formula  space group  method  result
Ba2SbS3  Immm  r2SCAN+rVV10  imaginary part of the dielectric constant due to interband transitions at 0.5 eV 5.4; imaginary part of the dielectric constant due to interband transitions at 0.75 eV 1.4; imaginary part of the dielectric constant due to interband transitions at 1 eV 1.1; imaginary part of the dielectric constant due to interband transitions at 1.25 eV 11; imaginary part of the dielectric constant due to interband transitions at 1.5 eV 6.5; imaginary part of the dielectric constant due to interband transitions at 2 eV 2.7
RuCuZnAl  Pmmm  r2SCAN meta-GGA  imaginary part of the dielectric constant due to interband transitions at 3 eV 12; imaginary part of the dielectric constant due to interband transitions at 5 eV 7.3